| Formula | Space group | System | Functional | Remark | Result |
|---|---|---|---|---|---|
| diamond cubic Si | Fd-3m | Al on Si's site next to Pt on Si's site, in its lowest form at each charge | r²SCAN | - | lowest principal value of the elastic dipole (positive if it expands the crystal) (charge +1, Fermi level at the valence band top) 0.6 eV; middle principal value of the elastic dipole (positive if it expands the crystal) (charge +1, Fermi level at the valence band top) 3.0 eV; highest principal value of the elastic dipole (positive if it expands the crystal) (charge +1, Fermi level at the valence band top) 3.0 eV |
| cubic Y2O3 | #206 | As interstitial, at the energy minimum of the migration path | PBEsol | not checked against measurements | lowest principal value of the elastic dipole (positive if it expands the crystal) (charge +3, Fermi level at the valence band top) 8.7 eV; middle principal value of the elastic dipole (positive if it expands the crystal) (charge +3, Fermi level at the valence band top) 8.7 eV; highest principal value of the elastic dipole (positive if it expands the crystal) (charge +3, Fermi level at the valence band top) 16.8 eV |
| zinc-blende ZnS | - | Zn-site Cd paired with a Zn vacancy defect, at the energy minimum of the migration path | PBEsol | a rival form or path lies close; not checked against measurements | lowest principal value of the elastic dipole (positive if it expands the crystal) (charge -2, Fermi level at the valence band top) -1.7 eV; middle principal value of the elastic dipole (positive if it expands the crystal) (charge -2, Fermi level at the valence band top) -1.1 eV; highest principal value of the elastic dipole (positive if it expands the crystal) (charge -2, Fermi level at the valence band top) -0.5 eV |
| monoclinic ZrO2 | #14 | O-site Cl paired with Zr-site Ta, energetically preferred configuration in each charge state | DD-r2SCAN | not checked against measurements | lowest principal value of the elastic dipole (positive if it expands the crystal) (charge -2, Fermi level at the valence band top) 0.9 eV; middle principal value of the elastic dipole (positive if it expands the crystal) (charge -2, Fermi level at the valence band top) 13.4 eV; highest principal value of the elastic dipole (positive if it expands the crystal) (charge -2, Fermi level at the valence band top) 28.8 eV |
| α-quartz GeO2 | #152 | Ge-site Al paired with Ge-site Al, energetically preferred configuration in each charge state | DD-r2SCAN | the supercell may bias an open shell's anisotropy; not checked against measurements | lowest principal value of the elastic dipole (positive if it expands the crystal) (charge -1, Fermi level at the valence band top) 0.0 eV; middle principal value of the elastic dipole (positive if it expands the crystal) (charge -1, Fermi level at the valence band top) 1.9 eV; highest principal value of the elastic dipole (positive if it expands the crystal) (charge -1, Fermi level at the valence band top) 3.9 eV |
| 4H-SiC | #186 | Si-site Mg paired with a Si-on-C antisite, energetically preferred configuration in each charge state | DD-r2SCAN | not checked against measurements | lowest principal value of the elastic dipole (positive if it expands the crystal) (charge -1, Fermi level at the valence band top) 17.3 eV; middle principal value of the elastic dipole (positive if it expands the crystal) (charge -1, Fermi level at the valence band top) 35.9 eV; highest principal value of the elastic dipole (positive if it expands the crystal) (charge -1, Fermi level at the valence band top) 35.9 eV |
| GaAs | - | Ga-on-As antisite paired with Ga-site Zn, energetically preferred configuration in each charge state | r²SCAN | - | lowest principal value of the elastic dipole (positive if it expands the crystal) (charge -1, Fermi level at the valence band top) -3.9 eV; middle principal value of the elastic dipole (positive if it expands the crystal) (charge -1, Fermi level at the valence band top) 5.7 eV; highest principal value of the elastic dipole (positive if it expands the crystal) (charge -1, Fermi level at the valence band top) 5.7 eV |
| Ge | - | S on a lattice site paired with the O interstitial, energetically preferred configuration in each charge state | DD-r2SCAN | - | lowest principal value of the elastic dipole (positive if it expands the crystal) (charge 0) -1.4 eV; middle principal value of the elastic dipole (positive if it expands the crystal) (charge 0) 6.7 eV; highest principal value of the elastic dipole (positive if it expands the crystal) (charge 0) 16.5 eV |
| HfO2 | Pca21 | C on O's site next to Y on Hf's site, in its lowest form at each charge | r²SCAN | the supercell may bias an open shell's anisotropy; not checked against measurements | lowest principal value of the elastic dipole (positive if it expands the crystal) (charge 0) 0.3 eV; middle principal value of the elastic dipole (positive if it expands the crystal) (charge 0) 16.6 eV; highest principal value of the elastic dipole (positive if it expands the crystal) (charge 0) 24.1 eV |
| GaN | - | Ga-site Ca paired with Ga-site Cd, energetically preferred configuration in each charge state | HSE06 | the spin is unsure; not checked against measurements | lowest principal value of the elastic dipole (positive if it expands the crystal) (charge 0) 18.7 eV; middle principal value of the elastic dipole (positive if it expands the crystal) (charge 0) 27.3 eV; highest principal value of the elastic dipole (positive if it expands the crystal) (charge 0) 27.8 eV |
| ZnO | - | O-site Se, energetically preferred configuration in each charge state | HSEsol | not checked against measurements | lowest principal value of the elastic dipole (positive if it expands the crystal) (charge +1, Fermi level at the valence band top) 13.2 eV; middle principal value of the elastic dipole (positive if it expands the crystal) (charge +1, Fermi level at the valence band top) 17.7 eV; highest principal value of the elastic dipole (positive if it expands the crystal) (charge +1, Fermi level at the valence band top) 18.1 eV |
| θ-Al2O3 | C2/m | interstitial S, in the lowest form on its migration path | HSE06 | not checked against measurements | lowest principal value of the elastic dipole (positive if it expands the crystal) (charge 0) 12.3 eV; middle principal value of the elastic dipole (positive if it expands the crystal) (charge 0) 16.2 eV; highest principal value of the elastic dipole (positive if it expands the crystal) (charge 0) 34.9 eV |
| hexagonal La2O3 | #164 | La-site Sr paired with La-site Zr, energetically preferred configuration in each charge state | DD-r2SCAN | not checked against measurements | lowest principal value of the elastic dipole (positive if it expands the crystal) (charge 0) -9.4 eV; middle principal value of the elastic dipole (positive if it expands the crystal) (charge 0) -5.2 eV; highest principal value of the elastic dipole (positive if it expands the crystal) (charge 0) -3.0 eV |
| beta-Ga2O3 | #12 | Ga-site Li paired with Ga-site Si, energetically preferred configuration in each charge state | HSE06 | not checked against measurements | lowest principal value of the elastic dipole (positive if it expands the crystal) (charge -1, Fermi level at the valence band top) -3.1 eV; middle principal value of the elastic dipole (positive if it expands the crystal) (charge -1, Fermi level at the valence band top) -2.1 eV; highest principal value of the elastic dipole (positive if it expands the crystal) (charge -1, Fermi level at the valence band top) 0.0 eV |
| MgO | - | Mg-site Li paired with Mg-site Na, energetically preferred configuration in each charge state | HSEsol | the supercell may bias an open shell's anisotropy; not checked against measurements | lowest principal value of the elastic dipole (positive if it expands the crystal) (charge 0) 2.3 eV; middle principal value of the elastic dipole (positive if it expands the crystal) (charge 0) 5.6 eV; highest principal value of the elastic dipole (positive if it expands the crystal) (charge 0) 10.7 eV |
| hafnon (HfSiO4) | - | Si-site Al paired with Si-site B, energetically preferred configuration in each charge state | r²SCAN | not checked against measurements | lowest principal value of the elastic dipole (positive if it expands the crystal) (charge 0) -2.3 eV; middle principal value of the elastic dipole (positive if it expands the crystal) (charge 0) 8.3 eV; highest principal value of the elastic dipole (positive if it expands the crystal) (charge 0) 9.5 eV |
| zircon (ZrSiO4) | - | Si-site Al paired with O-site F, energetically preferred configuration in each charge state | r²SCAN | not checked against measurements | lowest principal value of the elastic dipole (positive if it expands the crystal) (charge 0) 2.1 eV; middle principal value of the elastic dipole (positive if it expands the crystal) (charge 0) 6.1 eV; highest principal value of the elastic dipole (positive if it expands the crystal) (charge 0) 11.4 eV |
| sinoite (Si2N2O) | - | Si-site Al paired with a N vacancy defect, energetically preferred configuration in each charge state | DD-r2SCAN | the supercell may bias an open shell's anisotropy; not checked against measurements | lowest principal value of the elastic dipole (positive if it expands the crystal) (charge -1, Fermi level at the valence band top) -5.2 eV; middle principal value of the elastic dipole (positive if it expands the crystal) (charge -1, Fermi level at the valence band top) 7.5 eV; highest principal value of the elastic dipole (positive if it expands the crystal) (charge -1, Fermi level at the valence band top) 14.9 eV |
| rhombohedral LaAlO3 | R-3c | interstitial P, in the lowest form on its migration path | DD-r2SCAN | rough, as the host's stress is far from linear; depends on the cell's size; a rival form or path lies close; not checked against measurements | lowest principal value of the elastic dipole (positive if it expands the crystal) (charge -1, Fermi level at the valence band top) 30.8 eV; middle principal value of the elastic dipole (positive if it expands the crystal) (charge -1, Fermi level at the valence band top) 35.3 eV; highest principal value of the elastic dipole (positive if it expands the crystal) (charge -1, Fermi level at the valence band top) 53.6 eV |
| cubic In2O3 | - | In-site Zn paired with In-site Zr, energetically preferred configuration in each charge state | r²SCAN | not checked against measurements | lowest principal value of the elastic dipole (positive if it expands the crystal) (charge 0) -6.2 eV; middle principal value of the elastic dipole (positive if it expands the crystal) (charge 0) -4.9 eV; highest principal value of the elastic dipole (positive if it expands the crystal) (charge 0) -4.7 eV |
| zinc-blende CdTe | F-43m | interstitial B, in the lowest form on its migration path | HSE06 | not checked against measurements | lowest principal value of the elastic dipole (positive if it expands the crystal) (charge +3, Fermi level at the valence band top) 15.9 eV; middle principal value of the elastic dipole (positive if it expands the crystal) (charge +3, Fermi level at the valence band top) 15.9 eV; highest principal value of the elastic dipole (positive if it expands the crystal) (charge +3, Fermi level at the valence band top) 17.4 eV |
| HfZrO4 | #7 | Hf-site Ga paired with O-site N, ordered alloy, ground-state structure in each charge state | HSE06 | not checked against measurements | lowest principal value of the elastic dipole (positive if it expands the crystal) (charge -2, Fermi level at the valence band top) -2.3 eV; middle principal value of the elastic dipole (positive if it expands the crystal) (charge -2, Fermi level at the valence band top) 4.3 eV; highest principal value of the elastic dipole (positive if it expands the crystal) (charge -2, Fermi level at the valence band top) 10.0 eV |
| cubic Sc2O3 | #206 | K interstitial, at the energy minimum of the migration path | PBEsol | a rival form or path lies close; not checked against measurements | lowest principal value of the elastic dipole (positive if it expands the crystal) (charge +1, Fermi level at the valence band top) 18.0 eV; middle principal value of the elastic dipole (positive if it expands the crystal) (charge +1, Fermi level at the valence band top) 18.0 eV; highest principal value of the elastic dipole (positive if it expands the crystal) (charge +1, Fermi level at the valence band top) 18.3 eV |
| rutile SnO2 | #136 | O-site N paired with Sn-site Ta, energetically preferred configuration in each charge state | HSE06 | the pair may not be bound; the supercell may bias an open shell's anisotropy; not checked against measurements | lowest principal value of the elastic dipole (positive if it expands the crystal) (charge +1, Fermi level at the valence band top) -0.9 eV; middle principal value of the elastic dipole (positive if it expands the crystal) (charge +1, Fermi level at the valence band top) 1.5 eV; highest principal value of the elastic dipole (positive if it expands the crystal) (charge +1, Fermi level at the valence band top) 2.3 eV |